DFT results

Compound; Case; Theory; Remark; Solution energy (taking up bixbyite Sm2O3 and giving off monoclinic HfO2) [eV per Sm]; Magnitude of the doping-induced change in the vacuum-level step [eV]
free-standing (101) slab of tetragonal (P42/nmc) HfO2 with 6 cation layers; planes indexed in a 3.6 × 3.6 × 5.2 Å lattice, bare surfaces, 2 samarium replacing hafnium and 1 oxygen vacancy per 45 Å² cell, dopants in the middle of the film; LDA on r²SCAN+rVV10 geometries; "not checked against measurements; the doped film is only metastable"; -0.250; 0.41